DFT results

1. WZ AlAs: DFT (PBE) lattice constant a 4.047 Å, lattice constant c 6.652 Å